Computed values

According to RPBE//rev-vdW-DF2, the reaction BHI2* → BHI* + I* on Mo(321) (remark: not checked against measurements) has a reaction energy with each species adsorbed separately of -2.79 eV.
According to rev-vdW-DF2//r2SCAN+rVV10, the reaction Ru(tmm)(CO)3 → Ru(tmm)(CO)2* + CO* (Ru(tmm)(CO)3 = tricarbonyl(trimethylenemethane)ruthenium) at a full inhibitor layer of ethanethiol (bound by EtSH → C2H5S* + ½ H2; 6.3 per nm²) on clean Ru(0001) surface (1.57 nm² surface unit cell) (remark: not checked against measurements; a spectator ligand has slipped on or left its metal; the inhibitors move aside, over an unknown barrier) has a ΔEr for forming the adsorbed products from the non-interacting reactants of 2.41 eV.
According to HSE06-D3(BJ)//r2SCAN+rVV10, the reaction Ru(chd)(CO)3 → Ru(chd)(CO)2* + CO (Ru(chd)(CO)3 = tricarbonyl(1,3-cyclohexadiene)ruthenium) on amorphous SiO2 with 4.1 OH per nm² (1.45 nm² cell) (remark: not checked against measurements; one patch of a glass that a learned potential made; the slab has a lower form) has a ΔEr for forming the adsorbed products from the non-interacting reactants of 0.62 eV, an overall energy change of reaction from isolated reactants to isolated products of 0.76 eV and an E_des of the gaseous product of 0.14 eV.
According to rev-vdW-DF2//r2SCAN+rVV10, the reaction HfCp(NMe2)3 → C11H22HfN3* + H* (by C-H scission; HfCp(NMe2)3 = (cyclopentadienyl)tris(dimethylamido)hafnium) at a full inhibitor layer of methanethiol (bound by MeSH → CH3S* + ½ H2; 8.1 per nm²) on bare W(110) (1.48 nm² cell) (remark: not checked against measurements; a product has no bond to the surface, and might desorb) has a ΔEr for forming the adsorbed products from the non-interacting reactants of 1.29 eV.